DFT results

[DD-PBE0 on HSE06 geometries] 4H-SiC [P63mc], B on C's site next to Mg on Si's site, 4H polytype, charge -2, spin 1/2, on the quasi-cubic site of C and the quasi-cubic site of Si, about C3v symmetry, nucleus: C with 4 Si at 1.86 to 1.92 Å, 2.95 Å from the atom with the most spin, mean of 3 alike: A_iso(¹³C) = 27.8 MHz, ¹³C anisotropic hyperfine parameter b (A∥ = a + 2b) = 3.89 MHz, Voronoi spin population of the atom = 0.040 electrons
[HSE06] cubic C [Fd-3m, #227], substitutional Nb atom (Nb(C)), charge 0, spin 1/2, about D2d symmetry, nucleus: C with 4 C at 1.50 to 1.56 Å, 2.57 Å from the atom with the most spin, mean of 4 alike: A_iso(¹³C) = -0.89 MHz, ¹³C anisotropic hyperfine parameter b (A∥ = a + 2b) = 0.77 MHz, Voronoi spin population of the atom = 0.005 electrons